{"compound": "MgHg2Se3 (magnesium mercury selenide)", "space_group": "Imm2, orthorhombic", "system": "V_Hg, growth conditions giving the lowest defect formation energy", "method": "r²SCAN+rVV10 with HSE06 band edges", "remark": "further charges may be stable", "formation energy ΔE_f with the Fermi level at the center of the bandgap [eV]": 1.77}
{"compound": "InCrF6", "space_group": "R-3", "system": "(01-12) surface, ending in F over 2 F, from the bulk band edges", "method": "r²SCAN+U", "electron affinity χ [eV]": 5.47}
{"compound": "rock-salt MgS", "space_group": "Fm-3m", "system": "interstitial Li, in the growth that favours it most", "method": "r²SCAN with HSE06 band edges", "defect formation energy ΔH_D,q (q = +1, E_F = E_V) [eV]": -1.20, "defect formation energy ΔH_D,q (q = 0, E_F = E_V) [eV]": 2.58}
{"compound": "cadmium carbodiimide", "space_group": "R-3m, rhombohedral", "system": "V_Cd^×, Cd-rich conditions", "method": "r2SCAN meta-GGA", "defect formation energy [eV]": 3.67}
{"compound": "NaBS2O8", "space_group": "P2/c", "system": "Na vacancy", "method": "HSE06 hybrid DFT", "remark": "further charges may be stable", "acceptor level (0/−) above E_v [eV]": 0.83, "acceptor level (0/−) below E_c [eV]": 7.42}
{"compound": "V3Te4 (vanadium telluride)", "space_group": "C2/m, monoclinic", "system": "v_Te^×, Wyckoff position 4i (0.11, 0, 0.45), Te-rich limit", "method": "r2SCAN meta-GGA", "formation energy of the unrelaxed defect [eV]": 2.79, "change in total magnetization [μ_B]": 1.9}
{"compound": "Mg3Al14O24 (magnesium aluminum oxide)", "space_group": "Cm, monoclinic", "system": "Be_Al, Wyckoff site 2a, x = 0.67, y = 0, z = 0.67", "method": "r²SCAN with HSE06 band edges", "remark": "further charges may be stable", "unpaired electron count at charge 0": 1, "unpaired electron count at charge -1": 0.00}
{"compound": "Nb2AsS10", "space_group": "P2_12_12, orthorhombic", "method": "r²SCAN+rVV10", "layer exfoliation energy [meV Å⁻²]": 13.3, "E_exfoliation [meV atom⁻¹]": 47, "monolayer ionization energy [eV]": 5.31, "electron affinity of the monolayer [eV]": 3.86}